First-principles data

orthorhombic Hf₂N₂S (Immm)
functional: AMSET without the carriers' screening of phonons (r2SCAN's bands fitted to HSE06's, with spin-orbit coupling)
relative contribution of polar optical phonons to hole scattering in the pure crystal at 600 K: 99 %
ratio of the maximum p-type power factor along the best axis to the worst-axis power factor at the same carrier concentration (AMSET, 600 K): 155.0
maximum p-type power factor along the best axis at 600 K from AMSET: 8.8 μW/(cm K²)
σ (p = 10¹⁹ cm⁻³, 600 K, AMSET): 26 S/cm
μh (p = 10¹⁹ cm⁻³, 600 K, AMSET): 17 cm²/(V s)

monoclinic NbSe₂I₂ (C2/m)
functional: AMSET without the carriers' screening of phonons (r2SCAN's bands fitted to HSE06's, with spin-orbit coupling)
relative contribution of polar optical phonons to hole scattering in the pure crystal at 600 K: 88 %
ratio of the maximum p-type power factor along the best axis to the worst-axis power factor at the same carrier concentration (AMSET, 600 K): 8.1
maximum p-type power factor along the best axis at 600 K from AMSET: 9.1 μW/(cm K²)
σ (p = 10¹⁹ cm⁻³, 600 K, AMSET): 5 S/cm
μh (p = 10¹⁹ cm⁻³, 600 K, AMSET): 3 cm²/(V s)

orthorhombic KCuZrS₃ (Cmcm)
functional: AMSET without the carriers' screening of phonons (r2SCAN's bands fitted to HSE06's, with spin-orbit coupling)
relative contribution of polar optical phonons to hole scattering in the pure crystal at 600 K: 98 %
ratio of the maximum p-type power factor along the best axis to the worst-axis power factor at the same carrier concentration (AMSET, 600 K): 526.3
maximum p-type power factor along the best axis at 600 K from AMSET: 7.2 μW/(cm K²)
σ (p = 10¹⁹ cm⁻³, 600 K, AMSET): 9 S/cm
μh (p = 10¹⁹ cm⁻³, 600 K, AMSET): 6 cm²/(V s)

rhombohedral Bi₃InSe₆ (R3m)
functional: AMSET without the carriers' screening of phonons (r2SCAN's bands fitted to HSE06's, with spin-orbit coupling)
relative contribution of polar optical phonons to hole scattering in the pure crystal at 600 K: 92 %
ratio of the maximum p-type power factor along the best axis to the worst-axis power factor at the same carrier concentration (AMSET, 600 K): 10.1
maximum p-type power factor along the best axis at 600 K from AMSET: 3.3 μW/(cm K²)
σ (p = 10¹⁹ cm⁻³, 600 K, AMSET): 78 S/cm
μh (p = 10¹⁹ cm⁻³, 600 K, AMSET): 45 cm²/(V s)

hexagonal Bi₂Ge₃O₉ (P6₃/m)
functional: AMSET without the carriers' screening of phonons (r2SCAN's bands fitted to HSE06's, with spin-orbit coupling)
relative contribution of polar optical phonons to hole scattering in the pure crystal at 600 K: 98 %
ratio of the maximum p-type power factor along the best axis to the worst-axis power factor at the same carrier concentration (AMSET, 600 K): 1.5
maximum p-type power factor along the best axis at 600 K from AMSET: 1.9 μW/(cm K²)
σ (p = 10¹⁹ cm⁻³, 600 K, AMSET): 2 S/cm
μh (p = 10¹⁹ cm⁻³, 600 K, AMSET): 2 cm²/(V s)

Li2PtO2 (Immm)
functional: AMSET without the carriers' screening of phonons (r2SCAN's bands fitted to HSE06's, with spin-orbit coupling)
relative contribution of polar optical phonons to hole scattering in the pure crystal at 600 K: 96 %
ratio of the maximum p-type power factor along the best axis to the worst-axis power factor at the same carrier concentration (AMSET, 600 K): 6.3
maximum p-type power factor along the best axis at 600 K from AMSET: 10.4 μW/(cm K²)
σ (p = 10¹⁹ cm⁻³, 600 K, AMSET): 3 S/cm
μh (p = 10¹⁹ cm⁻³, 600 K, AMSET): 2 cm²/(V s)

cubic MgCd₃Se₄ (P4̄3m)
functional: AMSET without the carriers' screening of phonons (r2SCAN's bands fitted to HSE06's, with spin-orbit coupling)
relative contribution of polar optical phonons to hole scattering in the pure crystal at 600 K: 95 %
ratio of the maximum p-type power factor along the best axis to the worst-axis power factor at the same carrier concentration (AMSET, 600 K): 1.0
maximum p-type power factor along the best axis at 600 K from AMSET: 8.7 μW/(cm K²)
σ (p = 10¹⁹ cm⁻³, 600 K, AMSET): 12 S/cm
μh (p = 10¹⁹ cm⁻³, 600 K, AMSET): 8 cm²/(V s)

tetragonal Cd₂GeSiP₄ (I4̄)
functional: AMSET without the carriers' screening of phonons (r2SCAN's bands fitted to HSE06's, with spin-orbit coupling)
relative contribution of polar optical phonons to hole scattering in the pure crystal at 600 K: 93 %
ratio of the maximum p-type power factor along the best axis to the worst-axis power factor at the same carrier concentration (AMSET, 600 K): 1.0
maximum p-type power factor along the best axis at 600 K from AMSET: 29.5 μW/(cm K²)
σ (p = 10¹⁹ cm⁻³, 600 K, AMSET): 64 S/cm
μh (p = 10¹⁹ cm⁻³, 600 K, AMSET): 40 cm²/(V s)

Sn2SiTe6 (C2/c)
functional: AMSET without the carriers' screening of phonons (r2SCAN's bands fitted to HSE06's, with spin-orbit coupling)
relative contribution of polar optical phonons to hole scattering in the pure crystal at 600 K: 83 %
ratio of the maximum p-type power factor along the best axis to the worst-axis power factor at the same carrier concentration (AMSET, 600 K): 2.4
maximum p-type power factor along the best axis at 600 K from AMSET: 4.4 μW/(cm K²)
σ (p = 10¹⁹ cm⁻³, 600 K, AMSET): 19 S/cm
μh (p = 10¹⁹ cm⁻³, 600 K, AMSET): 12 cm²/(V s)

Ga4GeSb2S (I-42m)
functional: AMSET without the carriers' screening of phonons (r2SCAN's bands fitted to HSE06's, with spin-orbit coupling)
relative contribution of polar optical phonons to hole scattering in the pure crystal at 600 K: 85 %
ratio of the maximum p-type power factor along the best axis to the worst-axis power factor at the same carrier concentration (AMSET, 600 K): 1.1
maximum p-type power factor along the best axis at 600 K from AMSET: 36.0 μW/(cm K²)
σ (p = 10¹⁹ cm⁻³, 600 K, AMSET): 108 S/cm
μh (p = 10¹⁹ cm⁻³, 600 K, AMSET): 67 cm²/(V s)

cubic Ca₃PN (Pm3̄m)
functional: AMSET without the carriers' screening of phonons (r2SCAN's bands fitted to HSE06's, with spin-orbit coupling)
relative contribution of polar optical phonons to hole scattering in the pure crystal at 600 K: 99 %
ratio of the maximum p-type power factor along the best axis to the worst-axis power factor at the same carrier concentration (AMSET, 600 K): 1.0
maximum p-type power factor along the best axis at 600 K from AMSET: 6.6 μW/(cm K²)
σ (p = 10¹⁹ cm⁻³, 600 K, AMSET): 24 S/cm
μh (p = 10¹⁹ cm⁻³, 600 K, AMSET): 15 cm²/(V s)

monoclinic Mg₂CdTe₃ (Cc)
functional: AMSET without the carriers' screening of phonons (r2SCAN's bands fitted to HSE06's, with spin-orbit coupling)
relative contribution of polar optical phonons to hole scattering in the pure crystal at 600 K: 93 %
ratio of the maximum p-type power factor along the best axis to the worst-axis power factor at the same carrier concentration (AMSET, 600 K): 1.2
maximum p-type power factor along the best axis at 600 K from AMSET: 9.3 μW/(cm K²)
σ (p = 10¹⁹ cm⁻³, 600 K, AMSET): 16 S/cm
μh (p = 10¹⁹ cm⁻³, 600 K, AMSET): 10 cm²/(V s)

monoclinic Ag₂Ga₂Te₃S (C2)
functional: AMSET without the carriers' screening of phonons (r2SCAN's bands fitted to HSE06's, with spin-orbit coupling)
relative contribution of polar optical phonons to hole scattering in the pure crystal at 600 K: 94 %
ratio of the maximum p-type power factor along the best axis to the worst-axis power factor at the same carrier concentration (AMSET, 600 K): 1.7
maximum p-type power factor along the best axis at 600 K from AMSET: 13.9 μW/(cm K²)
σ (p = 10¹⁹ cm⁻³, 600 K, AMSET): 41 S/cm
μh (p = 10¹⁹ cm⁻³, 600 K, AMSET): 25 cm²/(V s)

TlInS₂-III
functional: AMSET without the carriers' screening of phonons (r2SCAN's bands fitted to HSE06's, with spin-orbit coupling)
relative contribution of polar optical phonons to hole scattering in the pure crystal at 600 K: 94 %
ratio of the maximum p-type power factor along the best axis to the worst-axis power factor at the same carrier concentration (AMSET, 600 K): 4.6
maximum p-type power factor along the best axis at 600 K from AMSET: 12.3 μW/(cm K²)
σ (p = 10¹⁹ cm⁻³, 600 K, AMSET): 24 S/cm
μh (p = 10¹⁹ cm⁻³, 600 K, AMSET): 15 cm²/(V s)

wurtzite-stannite Cu₂ZnGeS₄
functional: AMSET without the carriers' screening of phonons (r2SCAN's bands fitted to HSE06's, with spin-orbit coupling)
relative contribution of polar optical phonons to hole scattering in the pure crystal at 600 K: 96 %
ratio of the maximum p-type power factor along the best axis to the worst-axis power factor at the same carrier concentration (AMSET, 600 K): 1.5
maximum p-type power factor along the best axis at 600 K from AMSET: 14.4 μW/(cm K²)
σ (p = 10¹⁹ cm⁻³, 600 K, AMSET): 21 S/cm
μh (p = 10¹⁹ cm⁻³, 600 K, AMSET): 13 cm²/(V s)

cubic Si₃As₄ (P4̄3m)
functional: AMSET without the carriers' screening of phonons (r2SCAN's bands fitted to HSE06's, with spin-orbit coupling)
relative contribution of polar optical phonons to hole scattering in the pure crystal at 600 K: 45 %
ratio of the maximum p-type power factor along the best axis to the worst-axis power factor at the same carrier concentration (AMSET, 600 K): 1.0
maximum p-type power factor along the best axis at 600 K from AMSET: 135.7 μW/(cm K²)
σ (p = 10¹⁹ cm⁻³, 600 K, AMSET): 119 S/cm
μh (p = 10¹⁹ cm⁻³, 600 K, AMSET): 74 cm²/(V s)